Computed values

amorphous In-Ga-Zn-O (In:Ga:Zn = 10:1:1), In atom (bonded to 5 O; 3.84 Å from the defect) at interstitial H (charge +1; as a hydroxyl; nearest metals Ga at 2.4 Å, In at 2.6 Å, In at 2.9 Å, In at 3.1 Å and In at 3.3 Å) / DFT-r2SCAN (remark: such values missed their lab check, which had only other elements; a learned potential made the glass; includes a lasting rearrangement of the glass) / quadrupole coupling C_Q of ¹¹⁵In: 242 MHz / field-gradient asymmetry η: 0.46
amorphous InGaZnO4, In atom (bonded to 4 O; to 5 O without the defect; 2.80 Å from the defect) at an O vacancy holding one H (charge +1; as H on metal; the missing O was bonded to 2 In, 1 Ga and 1 Zn; nearest metals Ga at 1.7 Å, In at 2.4 Å, Zn at 2.6 Å, In at 2.8 Å and Zn at 3.2 Å) / HSE06 on r2SCAN geometries (remark: such values missed their lab check, which had only other elements; a learned potential made the glass) / quadrupole coupling C_Q of ¹¹⁵In: -119 MHz
amorphous In-Ga-Zn-O (In:Ga:Zn = 4:1:1), In atom (bonded to 5 O; 3.90 Å from the defect) at an O vacancy (charge +2; the missing O was bonded to 3 In and 1 Zn; nearest metals In at 2.4 Å, In at 2.6 Å, Zn at 2.6 Å, In at 2.7 Å and In at 3.3 Å) / LAK on r2SCAN geometries (remark: such values missed their lab check, which had only other elements; a learned potential made the glass; the sign means little, as η is near 1) / quadrupole coupling C_Q of ¹¹⁵In: -141 MHz
amorphous In-Ga-Zn-O (In:Ga:Zn = 2:2:1), In atom (bonded to 5 O; 3.06 Å from the defect) at interstitial H (charge -1; as a hydroxyl; nearest metals Zn at 2.4 Å, In at 2.7 Å, In at 2.8 Å, Ga at 2.9 Å and In at 3.1 Å) / HSE06 on r2SCAN geometries (remark: such values missed their lab check, which had only other elements; a learned potential made the glass; metals trap two of the electrons, and in HSE06 such forms are almost never as stable as charge +1; the sign means little, as η is near 1) / quadrupole coupling C_Q of ¹¹⁵In: 262 MHz
amorphous In-Ga-Zn-O (In:Ga:Zn = 4:2:3), In atom (bonded to 5 O; to 4 O without the defect; 2.53 Å from the defect) at interstitial H (charge +1; as a hydroxyl; nearest metals Zn at 2.4 Å, In at 2.5 Å, Zn at 2.6 Å, In at 2.7 Å and Ga at 3.0 Å) / DFT-r2SCAN (remark: such values missed their lab check, which had only other elements; a learned potential made the glass) / quadrupole coupling C_Q of ¹¹⁵In: 308 MHz / field-gradient asymmetry η: 0.49
indium gallium oxide (amorphous, 1 In per 1 Ga), In atom (bonded to 5 O; 3.44 Å from the defect) at an O vacancy holding two H (charge 0; as two H on metals; the missing O was bonded to 1 In and 2 Ga; nearest metals Ga at 1.9 Å, Ga at 2.0 Å, In at 2.2 Å, In at 3.2 Å and Ga at 3.2 Å) / HSE06 on r2SCAN geometries (remark: such values missed their lab check, which had only other elements; a learned potential made the glass) / quadrupole coupling C_Q of ¹¹⁵In: -265 MHz
amorphous In-Ga-Zn oxide (In:Ga:Zn = 3:1:1), In atom (bonded to 5 O; 3.94 Å from the defect) at interstitial H (charge +1; as a hydroxyl; nearest metals Ga at 2.5 Å, Zn at 2.6 Å, In at 2.7 Å, In at 2.9 Å and In at 3.1 Å) / DFT-r2SCAN (remark: such values missed their lab check, which had only other elements; a learned potential made the glass) / quadrupole coupling C_Q of ¹¹⁵In: 153 MHz / field-gradient asymmetry η: 0.17
amorphous In-Ga-Zn-O (In:Ga:Zn = 2:1:1), In atom (with a share of the trapped electrons; neighbours O at 2.15 and 2.55 Å; H at 2.34 Å; nearest metal Zn at 2.95 Å; 2.34 Å from the defect) at an O vacancy holding one H (charge -1; as H on metal; the missing O was bonded to 1 In, 1 Ga and 1 Zn; nearest metals In at 2.2 Å, In at 2.6 Å, Ga at 3.3 Å, Zn at 3.6 Å and Ga at 3.8 Å) / DFT-r2SCAN (remark: such values missed their lab check, which had only other elements; a learned potential made the glass; it may ionize in a larger cell; metals trap two of the electrons, and in HSE06 such forms are almost never as stable as charge +1; includes a lasting rearrangement of the glass) / quadrupole coupling C_Q of ¹¹⁵In: -376 MHz / field-gradient asymmetry η: 0.08
indium gallium oxide (amorphous, 3 In per 1 Ga), In atom (bonded to 6 O; 3.85 Å from the defect) at an O vacancy holding one H (charge -1; as H on metal; the missing O was bonded to 4 In; nearest metals Ga at 1.6 Å, In at 2.2 Å, In at 2.3 Å, In at 2.6 Å and In at 3.7 Å) / DFT-r2SCAN (remark: such values missed their lab check, which had only other elements; a learned potential made the glass; it may ionize in a larger cell; metals trap two of the electrons, and in HSE06 such forms are almost never as stable as charge +1) / quadrupole coupling C_Q of ¹¹⁵In: -211 MHz / field-gradient asymmetry η: 0.52
amorphous In-Ga-Zn oxide (In:Ga:Zn = 3:1:2), In atom (bonded to 5 O and 1 H; to 5 O without the defect; 1.81 Å from the defect) at interstitial H (charge -1; as H on metal; nearest metals Zn at 1.8 Å, In at 1.8 Å, Ga at 2.3 Å, Zn at 2.6 Å and In at 3.5 Å) / LAK on r2SCAN geometries (remark: such values missed their lab check, which had only other elements; a learned potential made the glass; usually not the lowest form at this charge) / quadrupole coupling C_Q of ¹¹⁵In: -337 MHz
amorphous In-Ga-Zn-O (In:Ga:Zn = 1:1:4), In atom (bonded to 6 O; 3.07 Å from the defect) at interstitial H (charge +1; as a hydroxyl; nearest metals Zn at 2.4 Å, Zn at 2.4 Å, Zn at 2.5 Å, Zn at 2.7 Å and Zn at 2.8 Å) / LAK on r2SCAN geometries (remark: such values missed their lab check, which had only other elements; a learned potential made the glass) / quadrupole coupling C_Q of ¹¹⁵In: 278 MHz
amorphous In2O3, In atom (bonded to 5 O; to 6 O without the defect; 2.36 Å from the defect) at an O vacancy (charge +2; the missing O was bonded to 3 In; nearest metals In at 2.2 Å, In at 2.4 Å, In at 2.6 Å, In at 3.2 Å and In at 3.6 Å) / LAK on r2SCAN geometries (remark: such values missed their lab check, which had only other elements; a learned potential made the glass) / quadrupole coupling C_Q of ¹¹⁵In: -236 MHz
amorphous In-Ga oxide (In:Ga = 2:1), In atom (bonded to 6 O; 3.83 Å from the defect) at interstitial H (charge -1; as H on metal; nearest metals Ga at 1.8 Å, In at 1.8 Å, In at 2.9 Å, Ga at 3.0 Å and Ga at 3.3 Å) / HSE06 on r2SCAN geometries (remark: such values missed their lab check, which had only other elements; a learned potential made the glass; usually not the lowest form at this charge) / quadrupole coupling C_Q of ¹¹⁵In: 108 MHz
amorphous In-Ga-Zn-O (In:Ga:Zn = 5:1:3), In atom (bonded to 6 O; 3.50 Å from the defect) at interstitial H (charge -1; as a hydroxyl; nearest metals Zn at 2.3 Å, Zn at 2.6 Å, Zn at 2.6 Å, In at 2.7 Å and Ga at 3.0 Å) / HSE06 on r2SCAN geometries (remark: such values missed their lab check, which had only other elements; a learned potential made the glass; it may ionize in a larger cell; metals trap two of the electrons, and in HSE06 such forms are almost never as stable as charge +1) / quadrupole coupling C_Q of ¹¹⁵In: -149 MHz
amorphous In-Ga-Zn-O (In:Ga:Zn = 1:3:2), In atom (bonded to 5 O at 2.03 to 2.40 Å), defect-free, quenched sample 1 / HSE06 on r2SCAN geometries (remark: such values missed their lab check, which had only other elements; a learned potential made the glass) / quadrupole coupling C_Q of ¹¹⁵In: -282 MHz